Computed values

DFT (r2SCAN) gives hexagonal iron monosilicide [No. 191] (remark: doubtful) a volume of 13 Å³ per atom.